Computed values

Mg2ZnS3 (space group Immm) / MACE-MPA-0 (machine-learned potential) / volume 17 Å³ per atom
CoRuSn2 (space group P21), (010) biaxial strain, ε = +1% / SevenNet-0 (machine-learned potential) / volume 17 Å³ per atom
CuMnTe7V2 (space group C2) / PET-OMat-S (machine-learned potential) (remark: doubtful: it relaxed to a cell whose proportions differ from the given one's by over 8%) / volume 30 Å³ per atom
PdPtSn8 (space group C222) / DFT-PBEsol / volume 23 Å³ per atom